Calculated properties

r²SCAN ΔSCF on r²SCAN+rVV10 geometries predicts that a surface Hf atom (bonded to 6 O, and to N of the adsorbate; 3.2 Å below the adsorbate-free surface's top heavy atom) beside intact adsorbed SiH3(NEt2) on am-HfO₂ with a surface OH concentration of 6.7 per nm² (adsorbed at a surface density of 0.84 × 10¹⁴ per cm²) (remark: its lab check passed, but had no case like this; one small patch, and a learned potential made the glass; less sure for a transition metal in a compound) has a core-level Hf 4f7/2 binding-energy shift (relative to the substrate's own line) of 0.31 eV, an initial-state part of the Hf 4f7/2 shift (relative to the substrate's own line) of 0.31 eV and a final-state (screening) part of the Hf 4f7/2 shift (relative to the substrate's own line) of 0.00 eV.